{"compound": "SnGe3S2Se2", "space_group": "R3m", "system": "-1.5% biaxial strain in the (0001) plane, other dimensions held", "method": "PBEsol", "energy relative to the unstrained cell [meV/atom]": 4.300, "mean in-plane stress, positive in tension [GPa]": -2.182}